With PET-OMat-S (machine-learned potential), we obtain for MoCu (space group P4/nmm) an E_f of 0.24 eV atom⁻¹.

Calculations on ordered CoGe0.5Si0.5 (space group Pmn21) with GGA-PBE yield a V/N of 12.4 Å³/atom.

With PET-OMat-S (machine-learned potential), we obtain for Mn3Ni3AsP2 (space group P-62m) (remark: not the ground state) a Voigt–Reuss–Hill shear modulus of 56.90 GPa, a VRH-averaged elastic modulus E of 148.6 GPa, a C11 of 213.3 GPa, a C12 of 79.32 GPa, a C13 of 102.8 GPa and a C33 of 157.9 GPa.

With DFT-LDA, we obtain for TiWO5 (space group I4mm) a unit-cell parameter a of 5.103 Å, a cell parameter along the c axis of 9.187 Å, a volumetric mass density of 4.328 g/cc and a ⟨dNN⟩ of 1.840 Å.

With GGA-PBE, we obtain for CsFeSe2 (space group Immm) ((001)-layered antiferromagnetic order) a volumetric mass density of 4.341 g/cc and a ⟨dNN⟩ of 2.666 Å.

Calculations on Pt2SSe3 (space group P2/m) with PET-MAD-S 1.6 (machine-learned potential) (remark: doubtful: it includes the strain energy of another functional's geometry) yield an E_f of -0.43 eV atom⁻¹.

Calculations on LiBS2 (space group I-42d) with GGA-PBEsol yield a hole conductivity effective mass (directional harmonic mean) of 0.479 m_0.

With GGA-PBEsol, we obtain for ordered Cd0.75Hg0.25Se0.75Te0.25 (space group P3m1) a V/N of 29.8 Å³/atom.